DFT results

individual Fe atom on the (0001) surface of Mg / r2SCAN+rVV10 / distance to the nearest Mg atom (at its lowest site) 2.60 Å / height above the clean surface's outermost atom (at its lowest site) 1.66 Å / magnitude of its Hirshfeld spin moment (at its lowest site) 3.19 μB